First-principles data

When polar orthorhombic (Pca21) ZrO2 with Ge on 6.25% of the cation sites and Sn on 6.25% of the cation sites (zero stress, single Zr28Ge2Sn2O64 SQS, homogeneous polarization switching via Pbcm, O ions crossing the cation planes) is calculated with LDA (remark: the same calculation in r2SCAN+rVV10 missed its lab check; real films switch at far lower fields), the intrinsic coercive field from max. dE/dP along the path, forward switching is 15.9 MV/cm and the ideal coercive field from the steepest point of the switching energy profile, backward is 16.5 MV/cm.
When Ge on Al's site next to Mg on Al's site in α-Al2O3 (R-3c) (charge +1, spin 1/2, about C1 symmetry, nucleus: Mg with 6 O at 1.93 to 2.11 Å, part of the defect, 2.01 Å from the atom with the most spin) is calculated with PBEsol on HSE06 geometries (remark: HSE06, which gave the structure, may spread the hole too far; the isotropic part lacks core polarization), the A_iso(²⁵Mg) is 1.79 MHz and the anisotropic ²⁵Mg hyperfine coupling constant b (A∥ = a + 2b) is -0.34 MHz.
When gaseous Ru(acac)3 (name: tris(acetylacetonato)ruthenium) is calculated with binary-encounter-Bethe (BEB) theory on G0W0 levels//ωB97X-D3(BJ) (remark: not checked against measurements), the electron-impact ionization rate constant (Maxwellian EEDF, T_e = 2 eV) is 2.3e-15 m³/s, the electron-impact ionization rate constant (Maxwellian EEDF, T_e = 3 eV) is 1.5e-14 m³/s, the electron-impact ionization rate constant (Maxwellian EEDF, T_e = 5 eV) is 8.2e-14 m³/s and the electron-impact ionization rate constant (Maxwellian EEDF, T_e = 10 eV) is 4e-13 m³/s.
When the reaction Si-H + HBr → Si-Br + H2 of one molecule with one Si-H bond in hydrogenated amorphous silicon carbon nitride (SiCN:H) with 21 at.% H (model composition Si46N32C26H28) (at one 1.49 Å bond picked for a low transition state, with the attacked Si bonded to H at 1.49, N at 1.81, C at 1.94 and C at 2.13 Å, and the leaving H to 1 Si) is calculated with r²SCAN+rVV10 (remark: the glass is a bond-switching model; this glass's gap and easiest reactions may be those of defects; the highest of 2 saddles), the zero-point energy correction to the transition-state energy relative to the free gas and the empty glass is 0.02 eV.
When antipolar orthorhombic (Pbca) Hf0.5Zr0.5O2 with N on 3.12% of the anion sites and compensating vacancies on 1.56% of the O sites (clamped to the polar phase's (001) plane at -2% biaxial strain, in its own lowest orientation, one quasi-random Hf16Zr16O61N2 cell) is calculated with LDA (remark: not checked against measurements), the minimum pseudocubic lattice parameter is 4.899 angstrom, the median of the three pseudocubic lattice parameters is 5.090 angstrom and the longest pseudocubic lattice constant is 5.204 angstrom.
We ran r²SCAN on Mo_Ti at the (113) twin boundary in C54 TiSi2 (energetically preferred site, 0.72 nm² of boundary per solute atom, cell setting with a shortest and c longest) and found that its shortest Mo-Si distance from the solute is 2.46 angstrom, its shortest Mo-Ti distance from the solute is 3.12 angstrom, its q_Bader of the Mo solute is 0.08 e and its Voronoi atomic volume of segregated Mo is 14.3 Å3.
When a cadmium substitutional (Cd_C) in cubic diamond (C) (spin state with total moment 3 μB for defect charge +1 and 2 μB for defect charge 0) is calculated with r²SCAN (remark: such energies were too low in their lab check), the vertical PL energy, conduction band electron captured by the defect at q = +1 is 3.08 eV, the E_abs for electron photoemission to the conduction band from q = 0 (vertical) is 3.29 eV, the photon energy of vertical emission on hole capture at charge 0, if radiative is 1.07 eV and the vertical hole photoionization energy of the defect in charge state +1 is 1.28 eV.
When the etch step CH2F2(g) → CH2F (on 1 O) + F (on 2 In) (CH2F2 breaking its C-F bond) on adsorbate-free bixbyite In2O3(111) (A_cell = 1.78 nm²) is calculated with rev-vdW-DF2//r²SCAN+rVV10 (remark: not checked against measurements), the E(TS) − E(adsorbed reactants) is 1.58 eV, the ΔE‡ measured from the separated reactants is 1.03 eV and the ΔE‡_rev is 2.97 eV.